ZrLa₂SrO₆ [P2₁/c, No. 14] by SevenNet-0+D3(BJ) (machine-learned potential) -> mean atomic volume 16 Å^3/atom
Cu₃Ni₂ [I4/mmm, No. 139], +1% [110] uniaxial strain by r²SCAN -> calculated electronic band gap 0.0 eV
Cd₄SSe₂Te [P3m1, No. 156] by PBE -> formation energy per atom -0.6 eV per atom
C15 NbCo2 [Fd-3m] by PBEsol -> net magnetic moment μ 0.0 Bohr magnetons per atom
HfLi₈O₆ [R3̄, No. 148], +3% [0001] uniaxial strain by PBE -> average transverse strain -0.652 %
NbWMo2Ge8 [Pmmm], +2% uniaxial strain along [100] by MACE-MPA-0 (machine-learned potential) -> E(ε) − E(0) 4.251 meV per atom, longitudinal stress in uniaxial tension (+) or compression (−) 4.227 GPa
SnCu₃CoP₁₀ [R3m, No. 160] by PBE -> mean atomic volume 18 Å^3/atom
Sn₄VBa₅O₁₅ [Cmmm, No. 65] by r²SCAN -> maximum atom-resolved spin moment 1.050 Bohr magnetons
Ti₂SrPbO₆ [P4mm, No. 99] by rVV10 -> calculated electronic band gap 1.8 eV; vs lab value: Pb0.5Sr0.5TiO3 (alloy): optical gap 3.55 eV (film)
ZrHfO₄ [R3̄m, No. 166] by HSE06@PBE -> calculated direct gap Eg,dir 5.627 eV
Ti₂N₂O [Cmc2₁, No. 36] by MACE-MPA-0 (machine-learned potential) -> min. optical phonon freq. at Γ (imag. as negative) 80.09 1/cm
YScN₂ [I4₁/amd, No. 141] by PET-OMAD-S (machine-learned potential) -> K0 173 GPa
Cu₃Li [I4/mmm, No. 139], -1.5% equibiaxial strain in (110) by PBE -> mean atomic volume 12 Å^3/atom
Zn₂MgTe₃ [P3m1, No. 156] by PBEsol -> calculated electronic band gap 1.3 eV
VO2 [Pnma] by r²SCAN -> calculated electronic band gap 0.0 eV; vs lab value: VO2 (monoclinic M1, P21/c): band gap 0.7 eV (approximate, insulating phase below 68 C)
ZnHgMgTe₃ [Imm2, No. 44], -2% [010] uniaxial strain by PBEsol -> effective mass of electrons 0.07 mₑ